DFT results

formula  symmetry  case  theory  remark  result
wurtzite GaN  P63mc  N on Ga's site, charge +3, spin 1/2, about Cs symmetry, nucleus: Ga with 4 N at 1.93 to 1.97 Å, 4.96 Å from the atom with the most spin  HSE06  -  quadrupole coupling eQVzz/h of ⁶⁹Ga 12.2 MHz; field-gradient asymmetry η 0.20; net spin on the atom (in its Voronoi cell) 0.000 electrons
indium gallium zinc oxide  No. 10  Co substituting for Ga (Co$_{Ga}$), Ga and Zn ordered in rows, charge +1, spin 3/2, about Cs symmetry, nucleus: Ga with 5 O at 1.86 to 2.14 Å, 3.32 Å from the atom with the most spin, mean of 2 alike  DD-PBE0 on HSE06 geometries  the ground state is unsure; the sign means little, as η is near 1  quadrupole coupling eQVzz/h of ⁶⁹Ga -10.3 MHz
monoclinic gallium sesquioxide  -  P substituting for O (P$_{O}$), charge 0, spin 1/2, on the O site with 3 Ga at a mean 1.91 Å, about Cs symmetry, nucleus: Ga with 5 O at 1.95 to 2.18 Å and 1 P at 2.27 Å, 2.27 Å from the atom with the most spin, mean of 2 alike  DD-PBE0 on HSE06 geometries  this charge is never the stable one  quadrupole coupling eQVzz/h of ⁶⁹Ga -31.4 MHz; net spin on the atom (in its Voronoi cell) 0.017 electrons